When neutral antisite iridium on the germanium sublattice (Ir_Ge) (site 3 of 3) in Ge7Ir5 (I4mm) (36-atom supercell) is calculated with vdW-DF-cx, the mean density of states in a window of roughly ±0.4 eV centred on EF is 0.393 states/eV per atom.
We ran N12-SX on the (11-20) surface of SrLaAsS (R3m) (4.3 Å film) and found that its electron affinity χ is 1.78 eV.
We ran DFT-HSE06 on Hf6HgPb2 (P-62m) and found that its volume per atom is 22.6 Å^3/atom.
We ran DFT-PBEsol on substitutional oxygen on the fluorine site (O_F) in rutile magnesium difluoride (-1% (001) epitaxial strain, dopant fraction 1/16) and found that its total magnetic moment per cell is 1 μ_B and its largest local magnetic moment (spin contribution) is 0.714 μ_B.
When Ca8Rh (Fm-3m) is calculated with r2SCAN+SOC, the volume per atom is 39.1 Å^3/atom.
When As3Cd2SbSi2 (C2) is calculated with DFT-PBEsol, the K0 is 62 GPa.
When the (110) AcClS surface (F-43m) (12.3 Å thick film) is calculated with r2SCAN+rVV10, the electron affinity χ is 1.53 eV.
When the (100) Ag2GeS2Te surface (Imm2) (6.2 Å thick film) is calculated with SevenNet-0 (machine-learned potential), the specific surface energy is 0.16 J/m^2.
When the (100) facet of aluminum orthoarsenate (AlAsO4) (Cmmm) (12.0 Å thick film) is calculated with vdW-DF-cx, the work function is 7.84 eV.
When the (110) CuMn4Ti5 surface (P4/mmm) (4.2 Å thick film) is calculated with DFT-PBEsol, the work function is 4.25 eV.
When the neutral sodium vacancy (V_Na) (site 1 of 2) in Cl6KNa2Y (R3) (30-atom cell, chemical potentials of the pure elements) is calculated with SevenNet-0 (machine-learned potential), the ΔEf is 3.14 eV.
We ran DFT (LDA) on the neutral lithium vacancy (V_Li) in LiO6RuSr2 (Fm-3m) (40-atom supercell) and found that its mean density of states in a window of roughly ±0.4 eV centred on EF is 0.438 states/eV per atom.
When Al2RhRu (Fm-3m) is calculated with MVS, the mean density of states in a window of roughly ±0.2 eV centred on EF is 0.272 states/eV per atom and the average electron speed at the Fermi level is 8.427 10⁵ m/s.
We ran DFT-r2SCAN on Al3Ga2InTe6 (Cm) and found that its E_form is -0.27 eV/atom.
We ran PET-OMAD-S (machine-learned potential) on the (11-20) CaHPZn surface (R-3m) (4.0 Å thick film) and found that its specific surface energy is 0.75 J/m^2.
We ran DFT-PBEsol on the (010) Ag5Ga6Mg surface (C2/m) (13.2 Å thick film) and found that its specific surface energy is 0.86 J/m^2.
We ran optB86b-vdW on Co2FePt (P4mm) and found that its theoretical VBM–CBM gap is 0.00 eV.
When Al5GeIn6P10Sb2 (P3m1) (pair arrangement: intermediate) is calculated with DFT-HSE06 (remark: doubtful: it includes the strain energy of another functional's geometry), the binding energy Eb of the defect pair (negative for attraction) is 0.062 eV.
We ran rVV10 on a nanosheet of sodium hexachlorozirconate(IV) (Na2ZrCl6) (R-3) (3-layer-thick film) and found that its reciprocal of the direction-averaged inverse hole effective mass is 7.104 m_0.
When substitutional indium on the gallium site (In_Ga) in CoGaPdTi (F-43m) (1 of 8 replaced) is calculated with DFT-r2SCAN (remark: doubtful: it includes the strain energy of another functional's geometry), the energy of substitution is 0.62 eV.
When Hf3ZrO8 (Amm2) is calculated with DFT-HSE06, the theoretical max. energy gap near EF is 6.116 eV and the theoretical HOMO-LUMO energy gap ΔEHL is 6.116 eV.
When neutral antisite iron on the rhodium sublattice (Fe_Rh) in Al3FeRh2 (P4/mmm) (24-atom cell, chemical potentials of the pure elements) is calculated with rMS-RPBEl (remark: doubtful: it includes the strain energy of another functional's geometry), the ΔEf is 2.01 eV.
When Al2Ga2S2Se3Te (P1) is calculated with DFT (LDA) (remark: doubtful: it includes the strain energy of another functional's geometry), the E_form is -0.69 eV/atom.
We ran r2SCAN+SOC on substitutional hafnium on the zirconium site (Hf_Zr) in Ag3S8Zr3 (R-3m) (1 of 6 replaced) (remark: doubtful: it includes the strain energy of another functional's geometry) and found that its energy of substitution is 0.00 eV.
We ran HISS on a thin film exposing the (110) face of Mg2MnS6Sc2 (thickness t ≈ 10 Å (ordered-cell indices)) and found that its electron affinity χ is 3.36 eV.
We ran DFT-r2SCAN on the (11-20) GaO2Pd surface (R-3m) (5.9 Å thick film) and found that its ionization potential is 5.05 eV.
We ran vdW-DF2 on RuSn8 (P-62m) and found that its mean density of states in a window of roughly ±0.4 eV centred on EF is 0.669 states/eV per atom.
We ran r2SCAN+SOC on the (110) surface of Li2MgIn (Fm-3m) (11.7 Å film) and found that its work function is 3.78 eV.
When Cd3SSeTe (Cc) is calculated with DFT-HSE06, the theoretical VBM–CBM gap is 1.53 eV.
We ran DFT-PBEsol on substitutional gold on the silver site (Au_Ag) (14-fold site) in Ag3Sc4Zr (P4/mmm) (1 of 12 replaced) and found that its energy of substitution is -1.12 eV.
We ran PBEsol+SOC on the (100) Mn3Ni surface (I4/mmm) (3.5 Å thick film) and found that its specific surface energy is 3.04 J/m^2.
When substitutional vanadium on the cadmium site (site 3 of 4) in Cd4Hg3Te7 (C2) (1 of 8 replaced) is calculated with DFT-HSE06, the theoretical max. energy gap near EF is 0.330 eV, the theoretical HOMO-LUMO energy gap ΔEHL is 0.330 eV, the total magnetic moment per cell is 3 μ_B and the largest local magnetic moment (spin contribution) is 2.688 μ_B.